{"formula": "amorphous phosphosilicate with a 1:8 phosphorus-to-silicon atom ratio (represented by Si₃₂P₄O₇₄)", "case": "reaction Si-O + HF → Si-F + H-O of one molecule with one Si-O bond, at one Si–O–Si linkage of 156°, 1.63 Å breaking bond selected for a low-energy final state, target Si bonded to 4 O, leaving O to 2 Si", "xc": "PBE0-D3(BJ) on r2SCAN+rVV10 geometries", "remark": "the glass is a bond-switching model", "theoretical band gap Eg at Γ of the pristine host (no molecule present) [eV]": 7.85, "theoretical supercell band gap at Γ with the unreacted molecule nearby [eV]": 7.79, "theoretical Eg (Γ point, TS) [eV]": 7.83, "theoretical zone-centre energy gap of the cell at the product geometry [eV]": 7.84}
{"formula": "glassy Hf₂Si₂O₅N₂", "case": "reaction Si-N + NH3 → Si-NH2 + H-N of one molecule with one Si-N bond, for one typical Si–N bond of length 1.72 Å, Si bound to 2 O and 2 N, departing N bound to 3 Si, Si–N–Si angles of 109° and 128° to this bond", "xc": "PBE0-D3(BJ) on r2SCAN+rVV10 geometries", "remark": "a learned potential made the glass; the attacked bond doesn't fully break", "theoretical Eg (Γ point, TS) [eV]": 5.09, "theoretical zone-centre energy gap of the cell at the product geometry [eV]": 5.07}
{"formula": "hydrogenated a-Si containing 10 atomic percent hydrogen (represented by H₁₂Si₁₀₈)", "case": "reaction Si-Si + H2O → Si-OH + H-Si of one molecule with one Si-Si bond, at one representative 2.34 Å bond, attacked Si coordinated to 4 Si, leaving Si coordinated to 4 Si at 106°, 106° and 109° to that bond", "xc": "r2SCAN+rVV10", "remark": "a learned potential made the glass; the highest of 2 saddles; a higher saddle may lie on the way", "theoretical Eg (Γ point, TS) [eV]": 1.13}
{"formula": "glassy Al₂O₃", "case": "reaction Al-O + H2 → Al-H + H-O of one molecule with one Al-O bond, at a typical 1.78 Å bond making Al–O–Al angles of 129° and 136°, target Al bonded to 5 O, leaving O to 3 Al", "xc": "PBE0-D3(BJ) on r2SCAN+rVV10 geometries", "remark": "a learned potential made the glass; the attacked bond doesn't fully break; a higher saddle may lie on the way", "theoretical Eg (Γ point, TS) [eV]": 5.15}
{"formula": "borophosphosilicate glass (BPSG) with 3 B and 2 P atoms per 14 Si atoms (Si₂₈B₆P₄O₇₅ cell)", "case": "reaction B-O + HF → B-F + H-O of one molecule with one B-O bond, for cleavage of an individual 1.36 Å B–O bond chosen for a low-lying transition state, target B bearing 3 O, departing O shared by 1 B and 1 Si, bridging angle 139°", "xc": "r2SCAN+rVV10", "remark": "the glass is a bond-switching model; the attacked bond doesn't fully break", "theoretical Eg (Γ point, TS) [eV]": 5.79, "theoretical zone-centre energy gap of the cell at the product geometry [eV]": 5.71}
{"formula": "organosilicate glass (SiCOH) with 25% of the bridging O atoms replaced by CH₂ (Si₃₂C₁₆O₄₈H₃₂ supercell)", "case": "reaction Si-C + HF → Si-F + H-C of one molecule with one Si-C bond, for one representative 1.86 Å Si–C bond, attacked Si coordinated by 2 O and 2 C, leaving C by 2 H and 2 Si, at 107°, 110° and 115° to the breaking bond", "xc": "r2SCAN+rVV10", "remark": "the glass is a bond-switching model", "theoretical band gap Eg at Γ of the pristine host (no molecule present) [eV]": 5.43, "theoretical supercell band gap at Γ with the unreacted molecule nearby [eV]": 5.43, "theoretical Eg (Γ point, TS) [eV]": 5.41, "theoretical zone-centre energy gap of the cell at the product geometry [eV]": 5.46}
{"formula": "glassy TiO₂", "case": "reaction Ti-O + NH3 → Ti-NH2 + H-O of one molecule with one Ti-O bond, at a typical 1.92 Å bond making Ti–O–Ti angles of 97° and 155°, target Ti bonded to 6 O, leaving O to 3 Ti", "xc": "PBE0-D3(BJ) on r2SCAN+rVV10 geometries", "remark": "a learned potential made the glass; the attacked bond doesn't fully break", "theoretical Eg (Γ point, TS) [eV]": 4.75, "theoretical zone-centre energy gap of the cell at the product geometry [eV]": 4.78}
{"formula": "amorphous SiOCN with 11% H (modelled as Si40O40N18C10H14)", "case": "reaction Si-O + HF → Si-F + H-O of one molecule with one Si-O bond, at one 1.65 Å bond picked for a low transition state, with the attacked Si bonded to 1 O, 2 N and 1 C, and the leaving O to 2 Si at an angle of 121° to the bond", "xc": "PBE0-D3(BJ) on r2SCAN+rVV10 geometries", "remark": "the glass is a bond-switching model", "theoretical band gap Eg at Γ of the pristine host (no molecule present) [eV]": 6.04, "theoretical supercell band gap at Γ with the unreacted molecule nearby [eV]": 6.03, "theoretical zone-centre energy gap of the cell at the product geometry [eV]": 5.93}
{"formula": "hydrogenated amorphous silicon carbonitride (SiCN:H) with 39% H (modelled as Si36N22C28H54)", "case": "reaction Si-N + HCl → Si-Cl + H-N of one molecule with one Si-N bond, at one 1.77 Å bond picked as typical, with the attacked Si bonded to 3 N and 1 C, and the leaving N to 3 Si at angles of 118° and 122° to the bond", "xc": "PBE0-D3(BJ) on r2SCAN+rVV10 geometries", "remark": "the glass is a bond-switching model; the highest of 2 saddles", "theoretical Eg (Γ point, TS) [eV]": 5.66}
{"formula": "7 at.% F-doped silica glass (SiOF) modeled as Si₃₆F₈O₆₈", "case": "reaction Si-O + HCl → Si-Cl + H-O of one molecule with one Si-O bond, representative scissile bond of 1.62 Å, attacked Si center 4-fold coordinated by O, departing O 2-fold by Si with a bond angle of 142°", "xc": "PBE0-D3(BJ) on r2SCAN+rVV10 geometries", "remark": "the glass is a bond-switching model; the highest of 2 saddles", "theoretical Eg (Γ point, TS) [eV]": 7.25}
{"formula": "glassy HfAl₂O₅", "case": "reaction Al-O + NH3 → Al-NH2 + H-O of one molecule with one Al-O bond, at a typical 1.82 Å bond making Al–O–Al angles of 98° and 132°, target Al bonded to 5 O, leaving O to 3 Al", "xc": "r2SCAN+rVV10", "remark": "a learned potential made the glass; the attacked bond doesn't fully break", "theoretical Eg (Γ point, TS) [eV]": 4.49, "theoretical zone-centre energy gap of the cell at the product geometry [eV]": 3.88}
{"formula": "glassy Ta₂O₅", "case": "reaction Ta-O + HF → Ta-F + H-O of one molecule with one Ta-O bond, one bond chosen for a low-lying TS, d(Ta–O) = 2.01 Å, ∠Ta–O–Ta = 100° and 141° from this bond, 5 O on the attacked Ta, 3 Ta on the leaving O", "xc": "PBE0-D3(BJ) on r2SCAN+rVV10 geometries", "remark": "a learned potential made the glass; the attacked bond doesn't fully break", "theoretical Eg (Γ point, TS) [eV]": 5.55, "theoretical zone-centre energy gap of the cell at the product geometry [eV]": 5.55}
{"formula": "hydrogenated amorphous silicon nitride (SiN:H) with 20% H (modelled as Si44N62H26)", "case": "reaction Si-N + H2O → Si-OH + H-N of one molecule with one Si-N bond, at one 1.71 Å bond picked as typical, with the attacked Si bonded to 4 N, and the leaving N to 3 Si at angles of 111° and 131° to the bond", "xc": "PBE0-D3(BJ) on r2SCAN+rVV10 geometries", "remark": "the glass is a bond-switching model; the attacked bond doesn't fully break", "theoretical Eg (Γ point, TS) [eV]": 5.95, "theoretical zone-centre energy gap of the cell at the product geometry [eV]": 5.93}
{"formula": "amorphous InGaZnO4", "case": "reaction Ga-O + H2 → Ga-H + H-O of one molecule with one Ga-O bond, at one 2.11 Å bond picked as typical, with the attacked Ga bonded to 5 O, and the leaving O to 1 Zn, 2 In and 1 Ga at angles of 98°, 110° and 139° to the bond", "xc": "PBE0-D3(BJ) on r2SCAN+rVV10 geometries", "remark": "a learned potential made the glass; reducing the cations instead may be far more favourable", "theoretical Eg (Γ point, TS) [eV]": 3.42, "theoretical zone-centre energy gap of the cell at the product geometry [eV]": 2.52}
{"formula": "amorphous Y2Si2O7", "case": "reaction Si-O + H2O → Si-OH + H-O of one molecule with one Si-O bond, at one 1.62 Å bond picked for a low transition state, with the attacked Si bonded to 4 O, and the leaving O to 1 Si and 2 Y at angles of 94° and 126° to the bond", "xc": "PBE0-D3(BJ) on r2SCAN+rVV10 geometries", "remark": "a learned potential made the glass; the attacked bond doesn't fully break", "theoretical Eg (Γ point, TS) [eV]": 6.53, "theoretical zone-centre energy gap of the cell at the product geometry [eV]": 6.59}
{"formula": "hydrogenated amorphous silicon carbonitride (SiCN:H) with 21% H (modelled as Si46N32C26H28)", "case": "reaction Si-N + H2O → Si-OH + H-N of one molecule with one Si-N bond, at one 1.81 Å bond picked as typical, with the attacked Si bonded to 3 N and 1 C, and the leaving N to 3 Si at angles of 113° and 121° to the bond", "xc": "PBE0-D3(BJ) on r2SCAN+rVV10 geometries", "remark": "the glass is a bond-switching model; this glass's gap and easiest reactions may be those of defects", "theoretical band gap Eg at Γ of the pristine host (no molecule present) [eV]": 4.64, "theoretical supercell band gap at Γ with the unreacted molecule nearby [eV]": 4.71, "theoretical zone-centre energy gap of the cell at the product geometry [eV]": 4.61}
{"formula": "amorphous Si3N4", "case": "reaction Si-N + HCl → Si-Cl + H-N of one molecule with one Si-N bond, at one 1.8 Å bond picked as typical, with the attacked Si bonded to 4 N, and the leaving N to 3 Si at angles of 100° and 135° to the bond", "xc": "PBE0-D3(BJ) on r2SCAN+rVV10 geometries", "remark": "a learned potential made the glass", "theoretical band gap Eg at Γ of the pristine host (no molecule present) [eV]": 5.17}
{"formula": "porous organosilicate glass (SiCOH) with two methyl groups to three Si (modelled as Si27C18O45H54)", "case": "reaction Si-O + HCl → Si-Cl + H-O of one molecule with one Si-O bond, at one 1.64 Å bond picked for a low transition state, with the attacked Si bonded to 3 O and 1 C, and the leaving O to 2 Si at an angle of 133° to the bond", "xc": "PBE0-D3(BJ) on r2SCAN+rVV10 geometries", "remark": "the glass is a bond-switching model", "theoretical band gap Eg at Γ of the pristine host (no molecule present) [eV]": 7.70, "theoretical supercell band gap at Γ with the unreacted molecule nearby [eV]": 7.74, "theoretical zone-centre energy gap of the cell at the product geometry [eV]": 7.73}
{"formula": "low-k organosilicate glass (SiCOH) with a 1:1 CH3:Si ratio (Si₂₂C₂₂O₃₃H₆₆ supercell)", "case": "reaction Si-O + H2 → Si-H + H-O of one molecule with one Si-O bond, single site chosen for low product energy, bond length: 1.63 Å, attacked Si coordination: 3 O + 1 C, leaving O coordination: 2 Si, bond angle at that O: 135°", "xc": "r2SCAN+rVV10", "remark": "the glass is a bond-switching model", "theoretical band gap Eg at Γ of the pristine host (no molecule present) [eV]": 5.89, "theoretical supercell band gap at Γ with the unreacted molecule nearby [eV]": 5.93, "theoretical Eg (Γ point, TS) [eV]": 5.09, "theoretical zone-centre energy gap of the cell at the product geometry [eV]": 5.88}
{"formula": "organosilicate glass (SiCOH) with CH3/Si = 1/3 (Si₃₀C₁₀O₅₅H₃₀ model)", "case": "reaction Si-O + HF → Si-F + H-O of one molecule with one Si-O bond, for one 1.63 Å Si–O bond chosen for its low-energy transition state, attacked Si coordinated by 4 O, leaving O by 2 Si, Si–O–Si angle 127°", "xc": "PBE0-D3(BJ) on r2SCAN+rVV10 geometries", "remark": "the glass is a bond-switching model", "theoretical band gap Eg at Γ of the pristine host (no molecule present) [eV]": 7.95, "theoretical supercell band gap at Γ with the unreacted molecule nearby [eV]": 8.01, "theoretical Eg (Γ point, TS) [eV]": 7.89, "theoretical zone-centre energy gap of the cell at the product geometry [eV]": 8.02}
{"formula": "glassy Al₂SiO₅", "case": "reaction Si-O + HF → Si-F + H-O of one molecule with one Si-O bond, for cleavage of an individual 1.58 Å Si–O bond chosen for a low-lying transition state, target Si bearing 4 O, departing O shared by 1 Si and 1 Al, bridging angle 142°", "xc": "PBE0-D3(BJ) on r2SCAN+rVV10 geometries", "remark": "a learned potential made the glass; the highest of 4 saddles; the H passes by way of another atom; the attacked bond doesn't fully break", "theoretical Eg (Γ point, TS) [eV]": 6.41}
{"formula": "silicon-rich a-SiN:H ([H] = 13 at.%, cell composition Si₅₂N₅₆H₁₆)", "case": "reaction Si-N + HF → Si-F + H-N of one molecule with one Si-N bond, one scissile bond of 1.75 Å, chosen for a low-energy TS, Si under attack linked to 3 N and 1 Si, leaving-group N linked to 3 Si at 113° and 116° to the scissile bond", "xc": "r2SCAN+rVV10", "remark": "the glass is a bond-switching model", "theoretical band gap Eg at Γ of the pristine host (no molecule present) [eV]": 2.65, "theoretical supercell band gap at Γ with the unreacted molecule nearby [eV]": 2.64}
{"formula": "amorphous SiBCN network in which 8% of the atoms are hydrogen (simulation cell Si₂₈B₂₄N₅₄C₈H₁₀)", "case": "reaction B-N + H2 → B-H + H-N of one molecule with one B-N bond, at one 1.4 Å bond picked as typical, with the attacked B bonded to 2 N and 1 C, and the leaving N to 1 H, 1 B and 1 Si at angles of 120° and 123° to the bond", "xc": "PBE0-D3(BJ) on r2SCAN+rVV10 geometries", "remark": "the glass is a bond-switching model; this glass's gap and easiest reactions may be those of defects; the attacked bond doesn't fully break", "theoretical Eg (Γ point, TS) [eV]": 4.08, "theoretical zone-centre energy gap of the cell at the product geometry [eV]": 4.07}
{"formula": "hydrogenated amorphous silicon carbide (a-SiC:H, 42 at.% H, Si₄₀C₄₄H₆₀ cell)", "case": "reaction Si-Si + H2O → Si-OH + H-Si of one molecule with one Si-Si bond, Si–Si scission at a site chosen as representative, 2.4 Å bond, target Si bound to 1 H, 1 C and 2 Si, leaving-group Si to 3 C and 1 Si at 89°, 111° and 119° to the cleaved bond", "xc": "PBE0-D3(BJ) on r2SCAN+rVV10 geometries", "remark": "the glass is a bond-switching model", "theoretical band gap Eg at Γ of the pristine host (no molecule present) [eV]": 4.57, "theoretical supercell band gap at Γ with the unreacted molecule nearby [eV]": 4.58, "theoretical Eg (Γ point, TS) [eV]": 3.23, "theoretical zone-centre energy gap of the cell at the product geometry [eV]": 4.55}
{"formula": "glassy Zn₂SiO₄", "case": "reaction Si-O + HF → Si-F + H-O of one molecule with one Si-O bond, at a representative 1.61 Å Si–O bond, with the attacked Si coordinated by 4 O, and the leaving O by 1 Si and 2 Zn at 130° and 139° to that bond", "xc": "r2SCAN+rVV10", "remark": "a learned potential made the glass; the molecule splits at another bond first; the attacked bond doesn't fully break", "theoretical zone-centre energy gap of the cell at the product geometry [eV]": 2.77}
{"formula": "amorphous SiO_x (x = 1.75) in a supercell of composition Si₄₀O₇₀", "case": "reaction Si-Si + HF → Si-F + H-Si of one molecule with one Si-Si bond, one typical site, d(Si–Si) = 2.32 Å, attacked Si bound to 3 O + 1 Si, leaving Si to 2 O + 2 Si, ∠(attacked–leaving–neighbor) = 106°, 106°, 117°", "xc": "PBE0-D3(BJ) on r2SCAN+rVV10 geometries", "remark": "the glass is a bond-switching model", "theoretical band gap Eg at Γ of the pristine host (no molecule present) [eV]": 6.75, "theoretical supercell band gap at Γ with the unreacted molecule nearby [eV]": 6.82, "theoretical Eg (Γ point, TS) [eV]": 6.62, "theoretical zone-centre energy gap of the cell at the product geometry [eV]": 7.31}
{"formula": "glassy HfSiO₄", "case": "reaction Hf-O + H2 → Hf-H + H-O of one molecule with one Hf-O bond, for one 2.07 Å bond chosen as representative, with 6 O around the Hf under attack and 1 Si plus 2 Hf around the leaving O, at 100° and 141° to the bond", "xc": "PBE0-D3(BJ) on r2SCAN+rVV10 geometries", "remark": "a learned potential made the glass; the attacked bond doesn't fully break", "theoretical Eg (Γ point, TS) [eV]": 4.72, "theoretical zone-centre energy gap of the cell at the product geometry [eV]": 5.60}
{"formula": "glassy HfO₂", "case": "reaction Hf-O + H2 → Hf-H + H-O of one molecule with one Hf-O bond, at a typical 2.2 Å bond making Hf–O–Hf angles of 103° and 144°, target Hf bonded to 8 O, leaving O to 3 Hf", "xc": "PBE0-D3(BJ) on r2SCAN+rVV10 geometries", "remark": "a learned potential made the glass; the attacked bond doesn't fully break", "theoretical zone-centre energy gap of the cell at the product geometry [eV]": 5.66}